Simulation summary

Eu₃YV₄O₁₆ (C222, No. 21) / DFT (r2SCAN) / electron density of states mass 15 m_e / effective density of conduction states at 300 K 1.4e+21 per cm³ / distance to the next conduction band of its spin 0.04 eV / distance to the conduction bottom of the other spin 2.60 eV / hole mass 17 m_e / hole density of states mass 11 m_e
Li₂AmF₆ (P3̄1m, No. 162) / DFT (r2SCAN) / electron density of states mass 28 m_e / effective density of conduction states at 300 K 3.7e+21 per cm³ / distance to the next conduction band of its spin 0.00 eV / distance to the conduction bottom of the other spin 1.83 eV / hole mass 9.3 m_e / hole density of states mass 7.3 m_e
Rb₅TaTl₂As₄ (Pnma, No. 62) / r2SCAN+rVV10 / electron density of states mass 5.3 m_e / effective density of conduction states at 300 K 3.1e+20 per cm³ / distance to the next conduction band 0.00 eV / hole mass 3.0 m_e / hole density of states mass 4.8 m_e / effective density of valence states at 300 K 2.6e+20 per cm³
Ba3AlSe4Cl (Pnma) / r2SCAN+rVV10 / electron density of states mass 0.86 m_e / effective density of conduction states at 300 K 2e+19 per cm³ / distance to the next conduction band 0.11 eV / hole mass 1.3 m_e / hole density of states mass 3.2 m_e / effective density of valence states at 300 K 1.4e+20 per cm³
Cs2LiGaBi2 (Ibam) / r2SCAN+rVV10 / electron density of states mass 1.9 m_e / effective density of conduction states at 300 K 6.5e+19 per cm³ / distance to the next conduction band 0.00 eV / hole mass 0.54 m_e / hole density of states mass 0.77 m_e / effective density of valence states at 300 K 1.7e+19 per cm³
C14H6N4O7 (P21) / r2SCAN+rVV10 / electron density of states mass 9.6 m_e / effective density of conduction states at 300 K 7.5e+20 per cm³ / distance to the next conduction band 0.00 eV / hole mass 36 m_e / hole density of states mass 13 m_e / effective density of valence states at 300 K 1.2e+21 per cm³
LiNbFeSn (F4̄3m, No. 216) / DFT (r2SCAN) / electron density of states mass 1.0 m_e / effective density of conduction states at 300 K 2.5e+19 per cm³ / distance to the next conduction band 0.32 eV / hole mass 0.94 m_e / hole density of states mass 3.8 m_e / effective density of valence states at 300 K 1.9e+20 per cm³
K₂TlTiCl₆ (P1̄, No. 2) / r2SCAN+U+rVV10 / electron density of states mass 5.1 m_e / effective density of conduction states at 300 K 2.9e+20 per cm³ / distance to the next conduction band of its spin 0.01 eV / distance to the conduction bottom of the other spin 0.59 eV / hole mass 5.2 m_e / hole density of states mass 5.2 m_e
KTl(BH₄)₂ (R3̄m, No. 166) / DFT (r2SCAN) / electron density of states mass 2.1 m_e / effective density of conduction states at 300 K 7.9e+19 per cm³ / distance to the next conduction band 0.90 eV / hole mass 1.0 m_e / hole density of states mass 0.97 m_e / effective density of valence states at 300 K 2.4e+19 per cm³
C₃₂H₄₀Cl₄N₂Pd (P1̄, No. 2) / r2SCAN+rVV10 / electron density of states mass 17 m_e / effective density of conduction states at 300 K 1.7e+21 per cm³ / distance to the next conduction band 1.18 eV / hole density of states mass 14 m_e / effective density of valence states at 300 K 1.4e+21 per cm³ / distance to the next valence band 0.03 eV
C₁₈H₂₂N₄O₆ (P1̄, No. 2) / r2SCAN+rVV10 / electron density of states mass 3.6 m_e / effective density of conduction states at 300 K 1.7e+20 per cm³ / distance to the next conduction band 0.09 eV / hole mass 35 m_e / hole density of states mass 15 m_e / effective density of valence states at 300 K 1.5e+21 per cm³
Tl₂Dy₂ZrSe₆ (C2/m, No. 12) / r2SCAN+rVV10 / electron density of states mass 1.2 m_e / effective density of conduction states at 300 K 3.5e+19 per cm³ / distance to the next conduction band 0.18 eV / hole mass 0.42 m_e / hole density of states mass 0.50 m_e / effective density of valence states at 300 K 8.8e+18 per cm³
PdGeTeO₆ (P3̄1c, No. 163) / DFT (r2SCAN) / electron density of states mass 7.5 m_e / effective density of conduction states at 300 K 5.2e+20 per cm³ / distance to the next conduction band of its spin 0.15 eV / hole mass 7.1 m_e / hole density of states mass 19 m_e / effective density of valence states at 300 K 2e+21 per cm³
Cu₂MgSiTeSe₃ (Cm, No. 8) / DFT (r2SCAN) / electron density of states mass 0.17 m_e / effective density of conduction states at 300 K 1.8e+18 per cm³ / distance to the next conduction band 0.66 eV / hole mass 0.72 m_e / hole density of states mass 1.1 m_e / effective density of valence states at 300 K 3e+19 per cm³
Ca₃(BO₃)₂ (P1̄, No. 2) / DFT (r2SCAN) / electron density of states mass 0.70 m_e / effective density of conduction states at 300 K 1.5e+19 per cm³ / distance to the next conduction band 1.01 eV / hole mass 1.9 m_e / hole density of states mass 2.6 m_e / effective density of valence states at 300 K 1e+20 per cm³
NH₄VO₃ (Pbcm, No. 57) / r2SCAN+rVV10 / electron density of states mass 7.4 m_e / effective density of conduction states at 300 K 5.1e+20 per cm³ / distance to the next conduction band 0.00 eV / hole mass 3.7 m_e / hole density of states mass 7.2 m_e / effective density of valence states at 300 K 4.8e+20 per cm³
LiYb₄AuO₈ (Cmmm, No. 65) / DFT (r2SCAN) / electron density of states mass 15 m_e / effective density of conduction states at 300 K 1.4e+21 per cm³ / distance to the next conduction band of its spin 0.00 eV / hole mass 3.1 m_e / hole density of states mass 6.8 m_e / effective density of valence states at 300 K 4.4e+20 per cm³
PbPdF₅ (C2/c, No. 15) / DFT (r2SCAN) / electron density of states mass 5.9 m_e / effective density of conduction states at 300 K 3.6e+20 per cm³ / distance to the next conduction band of its spin 0.21 eV / hole mass 0.91 m_e / hole density of states mass 8.0 m_e / effective density of valence states at 300 K 5.7e+20 per cm³
Sr3NiInO6 (C2/c) / r2SCAN+U / electron density of states mass 4.3 m_e / effective density of conduction states at 300 K 2.2e+20 per cm³ / distance to the next conduction band of its spin 0.00 eV / distance to the conduction bottom of the other spin 1.57 eV / hole mass 3.9 m_e / hole density of states mass 4.3 m_e
K₄PbU₃O₁₂ (Im3̄m, No. 229) / DFT (r2SCAN) / electron density of states mass 20 m_e / effective density of conduction states at 300 K 2.2e+21 per cm³ / distance to the next conduction band 0.00 eV / hole mass 5.2 m_e / hole density of states mass 8.1 m_e / effective density of valence states at 300 K 5.7e+20 per cm³
Cs₃Rb₂OsO₆ (C2/m, No. 12) / DFT (r2SCAN) / electron density of states mass 3.6 m_e / effective density of conduction states at 300 K 1.7e+20 per cm³ / distance to the next conduction band of its spin 0.03 eV / distance to the conduction bottom of the other spin 0.19 eV / hole mass 7.7 m_e / hole density of states mass 6.6 m_e
Ba2MnNpS5 (Cmc21) / r2SCAN+rVV10 / electron density of states mass 11 m_e / effective density of conduction states at 300 K 9e+20 per cm³ / distance to the next conduction band of its spin 0.00 eV / hole mass 5.0 m_e / hole density of states mass 5.2 m_e / effective density of valence states at 300 K 3e+20 per cm³
ordered NpOBr₀.₅Cl₀.₅ (P4mm, No. 99) / DFT (r2SCAN) / electron density of states mass 0.86 m_e / effective density of conduction states at 300 K 2e+19 per cm³ / distance to the next conduction band of its spin 0.35 eV / distance to the conduction bottom of the other spin 0.34 eV / hole mass 6.4 m_e / hole density of states mass 7.2 m_e
Sr2Sc2(B2O5)(BO3)2 (P-1) / DFT (r2SCAN) / electron density of states mass 11 m_e / effective density of conduction states at 300 K 9.1e+20 per cm³ / distance to the next conduction band 0.07 eV / hole mass 4.6 m_e / hole density of states mass 4.9 m_e / effective density of valence states at 300 K 2.7e+20 per cm³